When PbS<sub>2</sub>Sn [#123] is calculated with DFT (PBEsol), the V/N is 24.8 A^3/atom.

When the diiridium phosphide (111) surface [#225] (film thickness 6.5 Å) is calculated with r2SCAN+rVV10, the DOS within ~0.2 eV of E<sub>F</sub> is 0.484 states/eV per atom.

When IrMo<sub>2</sub>O<sub>8</sub>Ru [#10] is calculated with DFT (PBEsol), the V/N is 10.8 A^3/atom.

We ran DFT (PBE) on a neutral Nb vacancy in MoNbSe<sub>4</sub> [#187] (supercell size: 24 atoms) and found that its DOS within ~0.4 eV of E<sub>F</sub> is 0.293 states/eV per atom.